Calculated properties

| Compound | Symmetry | Functional | Result |
|---|---|---|---|
| rock-salt ScBi | Fm3̄m, #225 | phonons alone in PBEsol, at 300 K | electron mean free path at 300 K 23.7 nm |
| RbMnBi | P4/nmm, #129 | hybrid DFT (HSE06) | calculated band gap 1.08 eV |